First-principles data

formula & symmetry & method & result \\
\hline
ZnCr2Te4 & Fd-3m & r2SCAN & T_vis (daylight, 10 nm thick film) 35 %; −Re(ε)/Im(ε) at a wavelength of 532 nm 0.00; 532 nm reflectivity 40 %; 532 nm reflectivity contrast between light polarizations 0 points \\
CaLa2Bi2 & P4/mbm & r2SCAN & T_vis (daylight, 10 nm thick film) 35 %; −Re(ε)/Im(ε) at a wavelength of 633 nm 0.00; 633 nm reflectivity 38 %; 633 nm reflectivity contrast between light polarizations 3 points; red-green coordinate a* minus yellow-blue coordinate b* 0.4 \\
CaNi4O6 & Cmcm & r2SCAN & T_vis (daylight, 10 nm thick film) 53 %; −Re(ε)/Im(ε) at a wavelength of 633 nm 0.00; 633 nm reflectivity 28 %; 633 nm reflectivity contrast between light polarizations 5 points; mean imaginary relative permittivity ε″ due to interband transitions in the 800–2500 nm range 9.9; volume-normalized absorption cross-section of a small spherical particle in water, averaged over λ = 700–1350 nm 8.6 μm² per μm³ \\
Sr5Ge3 & I4/mcm & r2SCAN & T_vis (daylight, 10 nm thick film) 25 %; −Re(ε)/Im(ε) at a wavelength of 250 nm 0.13; 250 nm reflectivity 36 %; 250 nm reflectivity contrast between light polarizations 3 points \\
Cu2SnTe3 & Imm2 & r2SCAN+rVV10 & T_vis (daylight, 10 nm thick film) 43 %; −Re(ε)/Im(ε) at a wavelength of 1064 nm 0.00; 1064 nm reflectivity 44 %; 1064 nm reflectivity contrast between light polarizations 5 points \\
Cr2VO6 & P4_2/mnm & r2SCAN & T_vis (daylight, 10 nm thick film) 72 %; −Re(ε)/Im(ε) at a wavelength of 633 nm 0.00; 633 nm reflectivity 22 %; 633 nm reflectivity contrast between light polarizations 1 points; red-green coordinate a* minus yellow-blue coordinate b* 20.7 \\
NbSe5 & Cmcm & r2SCAN+D4 & T_vis (daylight, 10 nm thick film) 54 %; width of the hyperbolic energy window 0.05 eV; C* value in CIELAB colour space 9; lightness L* 67; a* 1; b* component in CIE L*a*b* color space 9 \\
chalcopyrite CdSnAs2 & I-42d & r2SCAN+rVV10 & T_vis (daylight, 10 nm thick film) 36 %; −Re(ε)/Im(ε) at a wavelength of 532 nm 0.00; 532 nm reflectivity 36 %; 532 nm reflectivity contrast between light polarizations 2 points \\